DFT results

compound, symmetry, case, method, theoretical bandgap energy [eV]
PdPt₄Ni₃, I4/mmm, (110) plane strained biaxially by +1%, PBEsol+DMFT, 0.00
Hf₂Zr₂SSe₇, P3m1, (0001) plane strained biaxially by +3%, LDA, 0.42